Crystal	System	Functional	Remark	Desorption energy of the gas-phase product [eV]
low-cristobalite SiO$_{2}$(101) carrying 4.9 single silanol (≡Si–OH) sites per nm²	etch step (*O)3SiF + H2O(g) + H2O(g) → (*O)2SiF(OH) + *OH + H2O(g) (H2O breaking the Si-O back bond, with a second H2O as the proton's relay), A$_{cell}$ = 1.63 nm²	RPBE//r2SCAN+rVV10	not checked against measurements; a better way to the gas may need less	0.12